RPBE predicts that off-center O on Al's site in RuAl [Pm-3m] (remark: not checked against measurements; a lower pair with a displaced host atom isn't counted; only metastable, as the same atoms are lower as a pair; it's magnetic in only some functionals) has a ΔEf relative to the most stable O site (Al-rich limit set by E_f = 0 for a native defect) of 2.53 eV.
RPBE on r2SCAN+rVV10 geometries predicts that a metal-ferroelectric-metal stack of (001)-oriented P4mm PbTiO₃ and Pt(001) electrodes at zero bias (17 cation planes thick, ending in PbO, fcc Pt strained to fit the film, abrupt single-domain model, with Ba in place of all the outermost cations at its top interface, polarized away from the top interface) (remark: not checked against measurements) has an Ez in the film (+z along the out-of-plane polarization) of -1.7 MV/cm.
DD-PBE0 on HSE06 geometries gives a La_Zr-N_O pair in monoclinic ZrO₂ [P2₁/c, no. 14] (charge +1, spin 1/2, on the O site with 3 Zr at a mean 2.09 Å, about C1 symmetry, nucleus: Zr with 7 O at 2.06 to 2.33 Å, 3.22 Å from the atom with the most spin) (remark: the isotropic part lacks core polarization) an axial hyperfine parameter b of ⁹¹Zr (defined by A∥ = a + 2b) of -1.93 MHz.
PBEsol on r2SCAN+rVV10 geometries predicts that (Al, Nb) co-doped SrZrO₃ perovskite (1 Al and 1 Nb on Zr sites per 8 f.u.) (lowest arrangement found, stress-free, space group P-1, pseudocubic axes a ≤ b ≤ c) (remark: not checked against measurements) has a mean Z*aa(O) of -2.78 e, an average Born dynamical charge of O along b of -2.77 e and a mean oxygen Born dynamical charge along c of -2.76 e.
r2SCAN ΔSCF gives As on Ga's site next to Mg on Ga's site in zinc-blende GaAs [F-43m] (charge +1, atom: As with 3 Ga at 2.42 to 2.43 Å and 1 Mg at 2.53 Å, 2.5 Å from the defect) (remark: such values missed their lab check; one k-point can split like atoms by about 0.3 eV) an As 3d core-electron binding energy shift (ΔCEBE) relative to the pristine lattice of -0.32 eV, an initial-state term of ΔEB(As 3d) (defective minus perfect crystal) of -0.38 eV and a final-state relaxation contribution to the As 3d BE shift from the perfect-lattice value of 0.06 eV.
optB88-vdW//rev-vdW-DF2 gives the NiSi(010) surface step CH₂CHCH(ad) → CHCHCH(ad) + H(ad) (Ni/Si-terminated, cell edges b < a < c) (remark: not checked against measurements) a reaction energy with each species adsorbed separately of 0.13 eV.
DFT-r2SCAN gives a Zr_Si-Zr_Si pair in alpha-quartz SiO₂ [P3₂21, no. 154] (in its lowest form at each charge) (remark: the pair may not be bound; not checked against measurements) a (0/+1) donor level above the valence band of 0.03 eV.
RPBE//rev-vdW-DF2 predicts that an adlayer of Al(CH₃) on the Al termination of NiAl(100) (1.0 nm² cell) (remark: not checked against measurements) has an average formation energy per adsorbate with respect to solid Al, CH₄ gas and H₂ gas, 9.0 adsorbates/nm² of 0.43 eV and an average formation energy per adsorbate with respect to solid Al, CH₄ gas and H₂ gas, 10.0 adsorbates/nm² of 0.71 eV.